Simulation summary

When the H$_{\mathrm{i}}$ defect in α-aluminum oxide (charge 0, spin 1/2, about S6 symmetry, nucleus: Al with 6 O at 1.85 to 1.98 Å, 2.77 Å from the atom with the most spin, mean of 6 alike) is calculated with HSE06 hybrid DFT (remark: this charge is never the stable one; the isotropic part lacks core polarization), the aluminum-27 A-tensor principal value closest to zero is -1.14 MHz, the intermediate-magnitude principal value of the ²⁷Al hyperfine tensor is -3.09 MHz and the largest-magnitude principal value of the ²⁷Al hyperfine tensor is -3.34 MHz. We ran r2SCAN + Boltzmann transport with a constant mean free path on orthorhombic intermetallic Zr$_{2}$Al$_{3}$ (No. 43) (r²SCAN meta-GGA geometry, axes labelled b, a, c from longest to shortest) (remark: this method missed its lab check; so anisotropic that a polycrystal's value can lie far from the mean) and found that its low-field ordinary Hall constant at 295 K for a field applied along the a direction (positive if hole-like) is 4.72 ×10⁻¹⁰ m³/C, its ordinary Hall coefficient R$_{0}$ at 295 K in a weak field parallel to b (negative for electron-like carriers) is 2.55 ×10⁻¹⁰ m³/C, its ordinary Hall coefficient R$_{0}$ in the low-field limit (T = 295 K, H ∥ c, negative for electrons) is 6.70 ×10⁻¹⁰ m³/C and its orientation-averaged normal Hall coefficient at 295 K (low field, negative for n-type conduction) is 4.66 ×10⁻¹⁰ m³/C. When the reaction Ru(tmm)(CO)3 → Ru(tmm)(CO)3* (between the inhibitors; Ru(tmm)(CO)3 = tricarbonyl(trimethylenemethane)ruthenium) at a full inhibitor layer of ethanol (bound by EtOH → C2H5O* + ½ H2; 5.7 per nm²), less one molecule per cell, on Ru (0001), bare (at a gas pressure of 10 Pa, in a 1.57 nm² simulation cell) is calculated with transition-state theory on rev-vdW-DF2//r2SCAN+rVV10 (remark: not checked against measurements; from a constrained structure, not a true saddle; the inhibitors move aside, over an unknown barrier; the top may be a constrained point on the way into the layer; with estimated vibrations), the log10 of the rate constant from the adsorbed state in s⁻¹ at 250 °C is 5.0. When an α-quartz SiO$_{2}$(0001) slab with 2.8 HF adsorbed per nm² of its initially bare, Si–O–Si-bridged face (cell area 1.44 nm²) is calculated with HSE06//r2SCAN+rVV10 (remark: a rebuilt layer, which a real surface needn't reach), the VBM of the upper half of the slab vs. vacuum is -9.72 eV and the LUMO level of the upper half of the slab relative to vacuum is -1.64 eV. When the band of the rock of CH3 bonded to Si (the lower in wavenumber of 2 such; one mode per cell) at the reacting site after the step O-H* + SiMe2(NMe2)2 → O-SiMe2(NMe2)* + HNMe2 on hydroxylated m-HfO$_{2}$($\bar{1}$11) (2.3 terminal OH and 2.3 μ-OH per nm²) (simulation cell of 1.3 nm²) is calculated with GGA-PBEsol (remark: such values missed their lab check in r2SCAN+rVV10; the product may have lower forms), the harmonic vibrational frequency is 698 cm^-1. When the reaction HCl* → Cl* + H* on Al-terminated θ-CuAl2(001) precovered with 9.6 Cl per nm² (A = 1.46 nm²) is calculated with harmonic transition-state theory on optB88-vdW//rev-vdW-DF2 (remark: the same calculation in rev-vdW-DF2 missed its lab check on clean surfaces' barriers; the layer has a lower arrangement that the search missed; the surface itself rearranges; may include a further rebuilding of the surface; any barrier to entering the layer is left out), the log10(reaction probability per collision from the gas) at 300 °C, site blocking by the layer ignored is -3.3. When the Sb$_{\mathrm{Se}}$ defect in 2H-tungsten diselenide is calculated with DD-RSH-CAM (remark: this method missed its lab check), the most positive thermodynamically stable charge state is 0.00 e and the lower end of the stable charge-state range is -1 e. When the etch step SOCl2(g) → Cl (on 1 Mg) + SOCl (on 2 Mg and 1 O) (SOCl2 breaking its S-Cl bond) on bare (100) surface of MgO (in-plane cell area of 1.41 nm²) is calculated with transition-state theory on r2SCAN+rVV10 (remark: not checked against measurements; a lower path may exist), the log10 reaction rate (s⁻¹ per free site, from gas, 1 Torr, 250 °C) is 0.5, the log10 reaction rate (s⁻¹ per free site, from gas, 1 Torr, 600 °C) is 0.6, the log10 k (k in s⁻¹, reaction from the adsorbed state, 25 °C) is 0.2, the log10 k (k in s⁻¹, reaction from the adsorbed state, 250 °C) is 5.4 and the log10 k (k in s⁻¹, reaction from the adsorbed state, 600 °C) is 8.1. When Ir_4/ML-MoTe$_{2}$ (ML = monolayer) (unreacted with the surface) is calculated with rev-vdW-DF2 (remark: the same calculation in r2SCAN+rVV10 missed its lab check; rests on an intact structure that is metastable against reacting with the surface; the flat form isn't level), the energy of the heaped or upright form less the flat-lying form is -1.05 eV. When an O atom (bonded to 1 In, 1 Ga and 2 Zn at 1.82 to 2.24 Å) in amorphous phase of In-Ga-Zn-O with 1:1:2 cation stoichiometry (non-defective cell, melt-quench realization 4) is calculated with r2SCAN meta-GGA (remark: such values missed their lab check; a learned potential made the glass), the electric quadrupole coupling constant C_Q of the O-17 nucleus is 3.35 MHz and the asymmetry η$_{Q}$ of the quadrupole coupling tensor is 0.59. When the abstraction reaction ZnCl$_{2}$ + H → ZnCl + HCl in the gas phase is calculated with PW6B95-D3(BJ)//ωB97X-D3(BJ), the enthalpy of reaction at 298 K is -7.7 kJ mol⁻¹. When CHCHCHCCH* dissociation to CHCHCCH* and CH* on the mixed Ni/Si termination of NiSi(010) (b < a < c setting) is calculated with RPBE//rev-vdW-DF2 (remark: not checked against measurements), the reaction energy at infinite separation of the adsorbed species is -0.22 eV. We ran HSE06 hybrid DFT on the chlorine-on-oxygen substitutional defect in InGaZnO$_{4}$ (amorphous) (parent site O, CN = 3: Zn (1.96 Å), In (2.03 Å), In (2.08 Å)) (remark: a learned potential made the glass; not checked against measurements; one site in one model) and found that its energy of the oxygen vacancy filling reaction with half a molecule of Cl$_{2}$ (defect charge 0 unfilled and +1 filled, Fermi level at the conduction band minimum, negative if favoured) is -1.61 eV and its energy of the oxygen vacancy filling reaction with half a molecule of Cl$_{2}$ (defect charge +2 unfilled and +1 filled, Fermi level at the conduction band minimum, negative if favoured) is -1.79 eV. When polar orthorhombic (Pca21) HfO$_{2}$ with Sm on 18.8% of the cation sites and compensating vacancies on 4.69% of the O sites (zero external stress, random alloy modelled by one Hf$_{26}$Sm$_{6}$O$_{61}$ SQS) is calculated with r2SCAN meta-GGA (remark: not checked against measurements; the polar phase is strongly distorted), the Hill bulk modulus, B$_{H}$ is 201 GPa and the G$_{H}$ is 88 GPa. We ran transition-state theory on r2SCAN+rVV10 on one Ar atom in non-crystalline SiOₓ of composition x = 1.75 (Si$_{40}$O$_{70}$ cell) (bottleneck of one cell, ring = 8 Si + 7 O, d(bottleneck center–nearest atom) = 2.54 Å in the unperturbed host, guest–host d$_{min}$ = 2.77 Å for Ar···O) (remark: not checked against measurements; the glass is a bond-switching model; may hold only below about 10^5 Pa; uncertain by an order of magnitude or more; a real film may be far more permeable) and found that its log₁₀[P/(mol m⁻¹ s⁻¹ Pa⁻¹)] (that cell, dilute gas, 25 °C) is -22.1. When the aqueous cleavage of the Si-Si bond of Si(OSiH3)3-SiH3 (a cluster model of silicon under its native oxide) by F⁻ (3 further explicit waters, etchant at 1 mol/L, associative path) is calculated with PBE0-D3(BJ)/SMD//B3LYP-D4 (remark: this method missed its lab check; in ωB97M-V/SMD it lies below a neighboring minimum, so is no barrier from that side), the G(TS1) − G(separated reactants) for Si–F formation at 25 °C is 49.0 kJ mol⁻¹.